## α-quartz SiO2 [P3221], interstitial C, charge -2, atom: Si with 3 O at 1.64 to 1.67 Å and 1 C at 1.75 Å, 1.8 Å from the defect
r2SCAN results
Bader charge of Si (ground state): 3.07 e
change in the Bader charge of Si (from the perfect crystal): -0.16 e